lutetium orthoaluminate in R3c was studied in DFT (PBEsol), where its lowest optical phonon frequency at Γ (imaginary shown as negative) equals 104.3 cm⁻¹, its average high-frequency dielectric constant equals 4.183, its mean long-wavelength refractive index equals 2.045 and its extraordinary minus ordinary refractive index equals -0.041. As measured, LuAlO3 (Pnma) has a refractive index of 1.94 (single crystal, at 365 nm, Ce-activated).

VTaO4 in Cmc21 (at 10 GPa) was studied in DFT (r2SCAN), where its mean atomic volume equals 11.3 Å3/atom.

Within SevenNet-0 (machine-learned potential), copper thiochromite in Fd-3m (Fd-3m symmetry before optimization) is found to have a total energy with respect to the I41/amd structure of 0.000 meV per atom.

tungsten(IV) sulfide in Pa-3 (pressurized to 1 GPa) was studied in DFT (LDA), where its electronic density of states near the Fermi level (within about 0.4 eV) equals 1.020 states/eV per atom.

K2BiSbF12 in Cmmm (+1.5% uniaxial strain along [100]) was studied in DFT (PBEsol), where its a equals 7.587 Å, its lattice parameter c equals 9.841 Å, its density ρ equals 3.736 g/cm3, its average nearest-neighbour interatomic distance equals 2.041 Å and its largest K–ligand distance in the first coordination shell equals 2.656 Å.

Within DFT (PBE), ReO3 in P6322 (-3% biaxial strain in the (0001) plane) is found to have an electronic density of states near the Fermi level (within about 0.2 eV) of 0.232 states/eV per atom, a strain energy of 20.10 meV per atom and a mean biaxial stress (tension positive) of -9.434 GPa.

Within rev-vdW-DF2, Ge2Sc2Se5 in P-3m1 is found to have a calculated direct gap E_g,dir of 0.813 eV.

Within PBE+D3(BJ), Bi4S3Te3 in R3m (biaxially strained by +4.5% in the (001) plane) is found to have an a of 4.377 Å, a lattice parameter c of 54.55 Å, a density ρ of 7.238 g/cm3, an average nearest-neighbour interatomic distance of 2.993 Å, a shortest Te–X distance (X in the first shell) of 3.054 Å and a largest Te–ligand distance in the first coordination shell of 3.069 Å.